{"compound": "TiMo7", "space_group": "P4/mmm, No. 123", "method": "r²SCAN", "average DOS within approximately ±0.2 eV of the Fermi level [states/eV per atom]": 0.476}
{"compound": "Ag2SiSe3", "space_group": "Imm2, No. 44", "method": "r²SCAN", "remark": "without LO-TO splitting", "ω_max(Γ) [cm^-1]": 457}
{"compound": "SrSn3Se4", "space_group": "Cmmm, No. 65", "method": "MS2", "remark": "doubtful: it includes the strain energy of another functional's geometry", "formation enthalpy [eV per atom]": -0.82}
{"compound": "Na2AuBr", "space_group": "Fm-3m, No. 225", "method": "vdW-DF3-opt2", "remark": "without LO-TO splitting", "ω_max(Γ) [cm^-1]": 143}
{"compound": "SrYAgTe3", "space_group": "Cmcm, No. 63", "method": "PBEsol", "lowest Γ-point phonon frequency excluding acoustic modes (imaginary reported as negative) [cm^-1]": 31.77}
{"compound": "Ba2Zn", "space_group": "Amm2, No. 38", "method": "PBEsol", "ν_VRH": 0.291, "speed of sound (longitudinal, polycrystalline) [km/s]": 2.436, "vt (polycrystal) [km/s]": 1.322, "elastic-constant Debye temperature TD [K]": 124.7}
{"compound": "CoGe2", "space_group": "Fm-3m, No. 225", "method": "LDA", "average DOS within approximately ±0.2 eV of the Fermi level [states/eV per atom]": 0.436, "avg. Fermi velocity vF [10⁵ m/s]": 6.180}
{"compound": "TaWGe2Si2", "space_group": "C2/m, No. 12", "method": "PBEsol", "room-temperature resistivity [μΩ-cm]": 14.8}